the gas-phase dissociative electron attachment e⁻ + Me2NNH2 → NMe2⁻ + NH2, parent molecule: 1,1-dimethylhydrazine by PBE0-D3(BJ)//ωB97X-D3(BJ) (remark: not checked against measurements) → thermochemical threshold energy at 0 K 2.08 eV
C on Cl's site in free-standing monolayer BiOCl by HSE06 hybrid DFT (remark: the same atoms are lower as another defect; such sites, shapes and spins missed their lab check) → net spin moment (charge -2) 1 μB, distance from the C atom to its nearest neighbour, Bi (charge -2) 2.32 Å, Bader charge of the C atom (charge -2) -1.19 e
clean molybdenum (110) surface, reaction [O]* + MoCl5 → Cl* + [O]MoCl4* at a full inhibitor layer of pivalic acid (bound by tBuCOOH → C5H9O* + O* + ½ H2; 2.6 per nm²), at a gas pressure of 10 Pa, in a 1.54 nm² simulation cell by transition-state theory on r2SCAN+rVV10 (remark: not checked against measurements; from a constrained structure, not a true saddle; other bonds change too; the adsorbed precursor is ionized, so this holds only at about one per cell; the product can fall back, so it assumes a further step that takes 1 s; the rate leaves out the wait in a deeper state, so may be far too fast; the top may be a constrained point on the way into the layer; with estimated vibrations) → log10 of the net rate per site in s⁻¹, ignoring competing reactions (250 °C) 4.1, log10 of the net rate per site in s⁻¹, ignoring competing reactions (400 °C) 1.1, log10 of the net rate per site in s⁻¹, ignoring competing reactions (550 °C) -1.7
single Mo adatom on Cu(100) with Ga in a quarter of its top layer by transition-state theory on RPBE with r2SCAN+rVV10's prefactor (remark: not checked against measurements; the adatom is metastable, as it's lower once it enters or rearranges the surface; the added element's arrangement is assumed; the prefactor is assumed, and may be tenfold off) → rate per path of exchange with a surface atom (25 °C) 110000 s⁻¹, rate per path of exchange with a surface atom (100 °C) 3.4e+06 s⁻¹, rate per path of exchange with a surface atom (250 °C) 1.6e+08 s⁻¹, rate per path of exchange with a surface atom (400 °C) 1.4e+09 s⁻¹
amorphous Al₂O₃ surface with an F coverage of 7.2 nm⁻², ligand transfer F* + SiCl3(CH3) → Cl* + SiFCl2(CH3), which hands Cl to a top Al atom (originally bonded to 2 O and 2 F), cell area 1.11 nm² by r2SCAN+rVV10 (remark: one patch of a glass that a learned potential made; the surface is metastable, as it has a lower form) → zero-point correction to the activation barrier (from the adsorbed state) 0.00 eV, zero-point correction to the transition-state energy (relative to the separated reactants) 0.02 eV, zero-point correction to the adsorption energy before reaction 0.02 eV, zero-point correction to the reaction energy (from the separated reactants to the separated products) 0.00 eV
Ru at the coincidence interface of Cu(111) with C-terminated 3C-SiC(-1-1-1), one solute atom per 0.72 nm², matched at 13:9 surface cells, rotated by 13.9°, SiC strained by -1.4% and -1.4% by r2SCAN meta-GGA (remark: not checked against measurements; an idealized interface, with no sites tried inside the SiC; includes a transfer of charge that parted faces wouldn't have) → free-surface segregation energy from a substitutional site in bulk Cu (negative if bound) (solute on the SiC fracture surface) 0.16 eV
wurtzite Al0.75Sc0.25N with Zr on 12.5% of the cation sites and compensating vacancies on 4.17% of the cation sites, stress-free, one quasi-random Al28Sc12Zr6N48 cell, single domain by DFT (PBEsol) (remark: not checked against measurements) → piezoelectric constant e33 3.24 C/m², piezoelectric constant e31 -0.68 C/m², piezoelectric constant e15 -0.17 C/m², piezoelectric constant e31,f of a clamped film -3.02 C/m²
w-AlN with mutually compensating cation and nitrogen vacancies (4.17% and 4.17% of the respective sublattices), Al₄₆N₄₆ periodic cell, no epitaxial constraint, relaxed lattice by r2SCAN meta-GGA → longitudinal sound speed along c at open circuit 10.36 km/s
isolated Lu⁰–Au⁰ atom pair, lowest electronic state found, relative to the separated-atom limit by scalar-relativistic Hartree-Fock (remark: not checked against measurements) → interaction energy (0.45 Å apart) 7437.8 eV, interaction energy (0.5 Å apart) 5231.9 eV, interaction energy (0.6 Å apart) 2645.1 eV, interaction energy (0.7 Å apart) 1440.9 eV, interaction energy (0.8 Å apart) 821.8 eV, interaction energy (0.9 Å apart) 483.2 eV
reaction AlH3(N(CH3)3)* → AlH2(N(CH3)3)* + H* on Al/Ni-terminated NiAl(110) precovered with 22.4 Ni per nm², A = 0.94 nm² by rev-vdW-DF2 (remark: this method missed its lab check on clean surfaces' barriers; a bond is so stretched that an adsorbate may be little more than its pieces; an adsorbed state may be short-lived; it may split as it lands) → activation barrier from the adsorbed reactant 0.01 eV
free-standing MoSi₂N₄ monolayer with Nb at the Mo site by dielectric-dependent range-separated hybrid r2SCAN (remark: such values missed their lab check) → transition level above valence band (0/-1) 0.86 eV, transition level below conduction band (0/-1) 1.99 eV, transition level relative to the vacuum level (0/-1) -5.17 eV
Si–Ge bond oxidation in Si(GeH₃)₃-GeH₃ (SiGe model cluster) by aqueous HO₂⁻, 3 additional explicit water molecules, 1 M etchant, stepwise oxidation by PBE0-D3(BJ)/SMD//B3LYP-D4 (remark: this method missed its lab check; ωB97M-V's barriers for Ge and SiGe are far above those from measured etch rates) → Gibbs energy barrier at 25 °C (largest rise from the reactants or any minimum reached first) 64.5 kJ/mol, log10 of the Eyring rate per bond in s⁻¹ (25 °C, 1 mol/L of etchant) 1.5
CH₄ on the Ge(100)-(2×1):Cl surface, one Cl on every dimer atom, molecular adsorption, coverage 0.78 nm⁻² by HSE06-D3//r2SCAN+rVV10 (remark: not checked against measurements) → adsorption energy (negative if bound) -0.12 eV
isolated Mn⁰–Kr⁰ atom pair, lowest state found, a positive value means Kr is the positive end of the dipole by scalar-relativistic r2SCAN → dipole moment (2 Å apart) 3.75 D, dipole moment (2.2 Å apart) 3.56 D, dipole moment (2.4 Å apart) 3.22 D, dipole moment (2.6 Å apart) 2.76 D, dipole moment (2.8 Å apart) 2.25 D, dipole moment (3 Å apart) 1.75 D
H_i near the HfO₂/SiO₂/Si₀.₅Ge₀.₅(001) interface (Si₀.₅Ge₀.₅ strained to Si), 6.7 Å into the Si0.5Ge0.5 from interface 1, the upper (001) face of Si0.5Ge0.5 against SiO2, bonded to 1 Ge + 1 Si at charge +1, bonded to 1 Si at charge -1 by TASK (remark: one site in one model; includes a wider rearrangement of the stack; its depth differs with its charge; the same calculation in HSE06 missed its lab check) → transition level above valence band of Si0.5Ge0.5 (+1/-1) 0.17 eV
the reaction CHCHCHCHCH* → CHCHCHCHC* + H* on Rh(111) by harmonic transition-state theory on RPBE//rev-vdW-DF2 → log10 of the forward rate constant in s⁻¹ (200 °C) 10.2, log10 of the forward rate constant in s⁻¹ (300 °C) 10.7, log10 of the forward rate constant in s⁻¹ (400 °C) 11.1, log10 of the backward rate constant in s⁻¹ (300 °C, per site at unit coverages) 8.0
amorphous InGaZnO₄ with a low mass density of 5.53 g cm⁻³, O atom (bonded to 1 Ga and 2 Zn; 3.46 Å from the defect) at an O vacancy (charge 0; the missing O was bonded to 1 In, 1 Ga and 2 Zn; nearest metals Ga at 1.6 Å, Zn at 1.8 Å, In at 2.2 Å, Zn at 2.6 Å and Ga at 3.5 Å) by HSE06 on r2SCAN geometries (remark: such values missed their lab check; a learned potential made the glass) → quadrupole coupling C_Q of ¹⁷O 4.72 MHz
O vacancy near the amorphous HfO₂/amorphous InGaZnO₄ interface, 1.9 Å into the amorphous HfO2 from interface 1, total charge +2, reaction: H in the O vacancy + H on a nearby anion → the vacancy + H2 by HISS (remark: one path at one site in one model; not checked against measurements) → reverse barrier 0.52 eV
gaseous TaCl5(NH3)⁻, doublet, anion of: amminepentachlorotantalum by ωB97X-D3(BJ) → largest Cl-Ta-N angle 174 degrees
the gas-phase reaction SbH3 + H2O → SbH2(OH) + H2 by CCSD(T)//PBE0-D3(BJ) (remark: not checked against measurements) → reaction enthalpy at 298 K 20.4 kJ/mol
hexagonal tantalum nitride TaN (P-6m2, no. 187), vacancy-mediated Co diffusion, substitutional on the N site, paired with V_N by r2SCAN meta-GGA → Bader charge of Co (at the transition state) -1.07 e, magnetic moment of Co (at the transition state) 0.0 μB, relaxation volume (at the transition state) 11.2 Å³, shortest Co-Ta distance (at the transition state) 2.24 Å
bare TiN(100) surface, N atom (bonded to 2 C) of intact adsorbed 1,2,4-triazole, surface coverage 0.86 nm⁻² by r2SCAN on r2SCAN+rVV10 geometries → Bader charge of N (ground state) -1.25 e
graphite(0001), one impact of a neutral 36 eV Ar atom, incident along the normal, aimed at a point 0.1 Å from the middle of the widest gap between the top atoms, on a line that passes 1.32 Å from C at the top and 1.36 Å from C at the top, slab at 0 K, depths below the host's highest atom, negative above it by r2SCAN molecular dynamics (remark: one trajectory, not a mean) → kinetic energy of the slab (at 59.1 fs) 19.12 eV, kinetic energy of the slab (at 76.5 fs) 16.92 eV, kinetic energy of the slab (at 92.1 fs) 11.39 eV, kinetic energy of the slab (at 107.7 fs) 13.63 eV, kinetic energy of the slab (at 148.7 fs) 14.58 eV, kinetic energy of the slab (at 189.8 fs) 11.14 eV
alpha-quartz SiO2 (P3221), Al on Si's site next to N on O's site, charge 0, spin 1, about C1 symmetry, nucleus: Si with 3 O at 1.59 Å and 1 N at 1.77 Å, 1.77 Å from the atom with the most spin by DD-PBE0 on HSE06 geometries (remark: the isotropic part lacks core polarization) → isotropic ²⁹Si hyperfine coupling a 29.6 MHz, axial ²⁹Si hyperfine coupling b (A∥ = a + 2b) -0.83 MHz
gaseous Nb(OMe)2, name: dimethoxoniobium by ωB97M-V//ωB97X-D3(BJ) → Nb 5s share of the orbital emptied by vertical ionization 58 %, Nb 4d share of the orbital emptied by vertical ionization 37 %, root-mean-square radius of the orbital emptied by vertical ionization 1.8 Å
adsorbate-free Co(0001), C atom (bonded to O and Mo, and to 2 Co of the surface) of intact adsorbed Mo(CO)6, surface coverage 1.19 nm⁻² by r2SCAN on r2SCAN+rVV10 geometries (remark: at best metastable, as a reacted form is lower) → Bader charge of C (ground state) 0.52 e, Bader charge of C (with the core hole, counting its charge) -0.17 e, adsorbate's gain of Bader electrons with the core hole (which overstates the charge transfer) 1.06
TiCp adsorbed on Si-terminated TiSi(210) (axes b < c < a) by optB88-vdW//rev-vdW-DF2 (remark: the same calculation in rev-vdW-DF2 missed its lab check) → formation energy (against Ti(s), CH4(g) and H2(g)) 4.19 eV
cyclo[CH(SiH)CHCHCHCH] adsorbed on Si-terminated IrSi(011) (axes b < a < c) by rev-vdW-DF2 (remark: this method missed its lab check) → formation energy (against SiH4(g), CH4(g) and H2(g)) 3.55 eV
gas-phase silylation reaction NbF₅ + SiH₂Cl₂ → Nb(SiHCl₂)F₄ + HF by ωB97M-V//ωB97X-D3(BJ) → Eckart tunneling factor at the highest transition state (100 °C) 1.3, Eckart tunneling factor at the highest transition state (200 °C) 1.2, Eckart tunneling factor at the highest transition state (300 °C) 1.1, Eckart tunneling factor at the highest transition state (400 °C) 1.1
gaseous Y(MeCp)2, name: bis(methylcyclopentadienyl)yttrium by ωB97M-V//ωB97X-D3(BJ) (remark: spin-contaminated) → change in the anion's energy on relaxing from the neutral's geometry -0.09 eV
gaseous PO2, name: phosphorus dioxide by ωB97X-D3(BJ) → zero-point energy 0.180 eV
tetragonal (P42/nmc) HfO2 with Ti on 12.5% of the cation sites, stress-free, one quasi-random Hf28Ti4O64 cell by DFT (PBEsol) (remark: the same calculation in r2SCAN+rVV10 missed its lab check; the tetragonal cell is distorted, and is tetragonal only on average; the cell is held, and may deform if free; linear only in small fields) → mean static permittivity (at fixed strain) 48.9, lowest principal static permittivity (at fixed strain) 20.1, middle principal static permittivity (at fixed strain) 46.1, highest principal static permittivity (at fixed strain) 80.4